crystal & system & functional & remark & result \\
\hline
single Mo adatom at a type-A step edge (square microfacet) of Re(0001) & - & r2SCAN+rVV10 & this method missed its lab check on metal adatoms & adsorption energy at the step's foot, from the free atom (negative if bound) -6.020 eV \\
aqueous [Mn(C10H12N2O8)(H2O)]²⁻ & pentagonal bipyramidal, sextet, ligand bound by 2 amine N and 4 carboxyl O; ligand, in any protonation state: ethylenediaminetetraacetate & ωB97M-V/SMD//B3LYP-D4 with no outer waters & - & HOMO energy -8.108 eV; LUMO energy (may be a diffuse state) 0.845 eV; continuum solvation energy -762.3 kJ/mol; dipole moment (about the center of mass) 10.89 D \\
clean (110) surface of molybdenum & Ti atom (in Br4Ti; bonded to 4 Br, and to 4 Mo of the surface) of reacted TiBr4 (split into Br2Ti (on Mo) and 2 × Br (on Mo)), coverage 0.89 per nm² & RPBE ΔSCF on r2SCAN+rVV10 geometries & not checked against measurements; other products may be lower; less sure for a transition metal in a compound & core-level Ti 2p3/2 binding-energy shift (relative to Ti bonded to 4 Br in gaseous TiBr4, after adding the adsorbate-free surface's work function) -5.12 eV \\
Ca-doped rocksalt ZnS with 25% of the cation sites substituted & stress-free, one quasi-random Zn36Ca12S48 cell & LDA & not checked against measurements & lattice constant a 5.214 Å \\